We ran r2SCAN+rVV10 on the reaction Si-O + HCl → Si-Cl + H-O of one molecule with one Si-O bond in HfSiO4 in non-crystalline form (in the product, for one typical 1.65 Å Si–O bond, with the attacked Si bonded to 4 O and the leaving O to 1 Si and 2 Hf at 95° and 127° to the bond) (remark: a learned potential made the glass; other bonds change too; the molecule splits at another bond first) and found that its net atomic charge on the attacked Si (Bader) is 3.17 e, its net atomic charge of the leaving O from Bader analysis is -1.32 e, its net atomic charge of the molecule's Cl from Bader analysis is -0.74 e and its AIM charge on the hydrogen atom being transferred is 0.63 e.
When the reaction Si-H + H2S → Si-SH + H2 of one molecule with one Si-H bond in a-SiC:H (42 at.% H, Si40C44H60) (at one 1.49 Å bond picked for a low transition state, with the attacked Si bonded to 1 H and 3 C, and the leaving H to 1 Si, in the product) is calculated with r2SCAN+rVV10 (remark: the glass is a bond-switching model), the net atomic charge on the attacked Si (Bader) is 2.73 e and the net atomic charge of the molecule's S from Bader analysis is -0.69 e.
When the reaction Si-C + H2S → Si-SH + H-C of one molecule with one Si-C bond in a-SiOC (9 at.% C, H-free, Si42C10O64 supercell) (at one 2.05 Å bond picked for a low transition state, with the attacked Si bonded to 2 O and 2 C, and the leaving C to 4 Si at angles of 100°, 101° and 113° to the bond, with the molecule beside it, before it reacts) is calculated with r2SCAN+rVV10 (remark: the glass is a bond-switching model), the net atomic charge on the attacked Si (Bader) is 2.95 e, the net atomic charge of the leaving C from Bader analysis is -2.66 e, the net atomic charge of the molecule's S from Bader analysis is 0.07 e and the AIM charge on the hydrogen atom being transferred is -0.01 e.
We ran r2SCAN+rVV10 on the reaction Si-O + NH3 → Si-NH2 + H-O of one molecule with one Si-O bond in amorphous SiO2 of low density (at one 1.63 Å bond picked as typical, with the attacked Si bonded to 4 O, and the leaving O to 2 Si at an angle of 136° to the bond, at the transition state) (remark: the glass is a bond-switching model) and found that its net atomic charge on the attacked Si (Bader) is 3.21 e, its net atomic charge of the leaving O from Bader analysis is -1.54 e, its net atomic charge of the molecule's N from Bader analysis is -1.50 e and its AIM charge on the hydrogen atom being transferred is 0.56 e.
We ran r2SCAN+rVV10 on the reaction Si-Si + HBr → Si-Br + H-Si of one molecule with one Si-Si bond in amorphous Si40O70 cell representing SiOₓ at x = 1.75 (at one 2.32 Å bond picked for a low transition state, with the attacked Si bonded to 3 O and 1 Si, and the leaving Si to 3 O and 1 Si at angles of 104°, 114° and 115° to the bond, at the transition state) (remark: the glass is a bond-switching model; other bonds change too) and found that its net atomic charge on the attacked Si (Bader) is 3.06 e, its net atomic charge of the leaving Si from Bader analysis is 2.92 e, its net atomic charge of the molecule's Br from Bader analysis is -0.48 e and its AIM charge on the hydrogen atom being transferred is -0.62 e.
When the reaction Si-O + H2S → Si-SH + H-O of one molecule with one Si-O bond in SiO2 (amorphous, Si:OH = 6:1, model formula Si36O75H6) (with the molecule sitting beside a single 1.61 Å bond picked because its product lies low, unreacted, with 4 O on the attacked Si and 2 Si on the leaving O at 141° to the bond) is calculated with r2SCAN+rVV10 (remark: the glass is a bond-switching model), the net atomic charge on the attacked Si (Bader) is 3.27 e, the net atomic charge of the leaving O from Bader analysis is -1.64 e, the net atomic charge of the molecule's S from Bader analysis is 0.04 e and the AIM charge on the hydrogen atom being transferred is 0.02 e.
When the reaction Si-Si + NH3 → Si-NH2 + H-Si of one molecule with one Si-Si bond in silicon-rich hydrogenated amorphous silicon nitride (SiN:H) with 13% H (modelled as Si52N56H16) (at one 2.37 Å bond picked as typical, with the attacked Si bonded to 2 N and 2 Si, and the leaving Si to 1 H, 2 N and 1 Si at angles of 100°, 114° and 119° to the bond, with the molecule beside it, before it reacts) is calculated with r2SCAN+rVV10 (remark: the glass is a bond-switching model), the net atomic charge on the attacked Si (Bader) is 1.54 e, the net atomic charge of the leaving Si from Bader analysis is 2.07 e, the net atomic charge of the molecule's N from Bader analysis is -1.22 e and the AIM charge on the hydrogen atom being transferred is 0.41 e.
When the reaction Si-O + H2S → Si-SH + H-O of one molecule with one Si-O bond in Si2N2O in non-crystalline form (in the activated complex formed at one typical bond 1.61 Å long, with 1 O and 3 N around the attacked silicon and 2 Si around the outgoing oxygen at 163° to the bond) is calculated with r2SCAN+rVV10 (remark: a learned potential made the glass; other bonds change too; the highest of 2 saddles; a higher saddle may lie on the way), the net atomic charge on the attacked Si (Bader) is 2.97 e, the net atomic charge of the leaving O from Bader analysis is -1.47 e, the net atomic charge of the molecule's S from Bader analysis is -0.77 e and the AIM charge on the hydrogen atom being transferred is 0.66 e.